Calculations on monoclinic Ba4PdN (C2/m) with r2SCAN+rVV10 yield a 5p-projected electron count per Ba site in the occupied bands of 6.0, a centre of gravity of the occupied Ba 5p states with respect to the Fermi energy of -14.10 eV, a 4d-projected electron count per Pd site in the occupied bands of 9.7, a centre of gravity of the occupied Pd 4d states with respect to the Fermi energy of -3.22 eV, a 2p-projected electron count per N site in the occupied bands of 4.7 and a centre of gravity of the occupied N 2p states with respect to the Fermi energy of -1.95 eV. Calculations on tetragonal AgAu15In4 (P4/mmm) with r²SCAN yield a 4d-projected electron count per Ag site in the occupied bands of 9.9, a centre of gravity of the occupied Ag 4d states with respect to the Fermi energy of -4.55 eV, a 5d-projected electron count per Au site in the occupied bands of 9.7, a centre of gravity of the occupied Au 5d states with respect to the Fermi energy of -4.65 eV, a 5s-projected electron count per In site in the occupied bands of 1.3 and a centre of gravity of the occupied In 5s states with respect to the Fermi energy of -6.24 eV. Calculations on PdSe2 (R-3m) with r2SCAN+rVV10 yield a 4d-projected electron count per Pd site in the occupied bands of 8.7, a centre of gravity of the occupied Pd 4d states with respect to the Fermi energy of -4.21 eV, a 4p-projected electron count per Se site in the occupied bands of 4.3 and a centre of gravity of the occupied Se 4p states with respect to the Fermi energy of -3.30 eV. With r2SCAN+rVV10, we obtain for monoclinic barium ditelluride (C2/c) a 5p-projected electron count per Ba site in the occupied bands of 6.0, a band center ε_5p − E_VBM of occupied Ba states of -12.98 eV, a 5s-projected electron count per Te site in the occupied bands of 1.9, a band center ε_5s − E_VBM of occupied Te states of -10.27 eV, a 5p-projected electron count per Te site in the occupied bands of 4.8 and a band center ε_5p − E_VBM of occupied Te states of -1.77 eV. With r²SCAN, we obtain for monoclinic Sc4Ni2AlGe4 (C2/m) a 3d-projected electron count per Sc site in the occupied bands of 1.9, a centre of gravity of the occupied Sc 3d states with respect to the Fermi energy of -2.10 eV, a 3d-projected electron count per Ni site in the occupied bands of 8.9, a centre of gravity of the occupied Ni 3d states with respect to the Fermi energy of -2.04 eV, a 3p-projected electron count per Al site in the occupied bands of 2.3 and a centre of gravity of the occupied Al 3p states with respect to the Fermi energy of -3.55 eV. Calculations on orthorhombic ScZr2Ru (Imm2) with r²SCAN yield a 3d-projected electron count per Sc site in the occupied bands of 1.9, a centre of gravity of the occupied Sc 3d states with respect to the Fermi energy of -1.64 eV, a 4d-projected electron count per Zr site in the occupied bands of 3.0, a centre of gravity of the occupied Zr 4d states with respect to the Fermi energy of -1.88 eV, a 4d-projected electron count per Ru site in the occupied bands of 7.4 and a centre of gravity of the occupied Ru 4d states with respect to the Fermi energy of -2.60 eV. With r²SCAN, we obtain for trigonal TiFe2P2 (P-3m1) a 3d-projected electron count per Ti site in the occupied bands of 3.0, a centre of gravity of the occupied Ti 3d states with respect to the Fermi energy of -2.63 eV, a 3d-projected electron count per Fe site in the occupied bands of 6.9, a centre of gravity of the occupied Fe 3d states with respect to the Fermi energy of -2.64 eV, a 3p-projected electron count per P site in the occupied bands of 3.9 and a centre of gravity of the occupied P 3p states with respect to the Fermi energy of -4.88 eV. With r²SCAN, we obtain for K2SbB3O8 (P21/c) a 3p-projected electron count per K site in the occupied bands of 6.0, a band center ε_3p − E_VBM of occupied K states of -11.01 eV, a 5s-projected electron count per Sb site in the occupied bands of 0.7, a band center ε_5s − E_VBM of occupied Sb states of -8.67 eV, a 5p-projected electron count per Sb site in the occupied bands of 1.2 and a band center ε_5p − E_VBM of occupied Sb states of -5.34 eV. Calculations on rhombohedral bismuth orthoborate (R3m) with r²SCAN yield a 2p-projected electron count per O site in the occupied bands of 5.0 and a band center ε_2p − E_VBM of occupied O states of -2.97 eV. With r²SCAN, we obtain for monoclinic K2Y(CO3)(PO4) (P2_1/m) a 3p-projected electron count per K site in the occupied bands of 6.0, a band center ε_3p − E_VBM of occupied K states of -11.60 eV, a 4d-projected electron count per Y site in the occupied bands of 1.1, a band center ε_4d − E_VBM of occupied Y states of -3.53 eV, a 2p-projected electron count per C site in the occupied bands of 1.4 and a band center ε_2p − E_VBM of occupied C states of -5.40 eV. Calculations on tetragonal La2RhTl8 (P4/mmm) with r²SCAN yield a 5d-projected electron count per La site in the occupied bands of 2.3, a centre of gravity of the occupied La 5d states with respect to the Fermi energy of -2.23 eV, a 4f-projected electron count per La site in the occupied bands of 0.1, a centre of gravity of the occupied La 4f states with respect to the Fermi energy of -1.29 eV, a 4d-projected electron count per Rh site in the occupied bands of 8.4 and a centre of gravity of the occupied Rh 4d states with respect to the Fermi energy of -1.93 eV. Calculations on orthorhombic Sc12Co5Te (Immm) with r²SCAN yield a 3d-projected electron count per Sc site in the occupied bands of 1.9, a centre of gravity of the occupied Sc 3d states with respect to the Fermi energy of -1.52 eV, a 3d-projected electron count per Co site in the occupied bands of 8.0, a centre of gravity of the occupied Co 3d states with respect to the Fermi energy of -1.88 eV, a 5s-projected electron count per Te site in the occupied bands of 1.7 and a centre of gravity of the occupied Te 5s states with respect to the Fermi energy of -12.95 eV.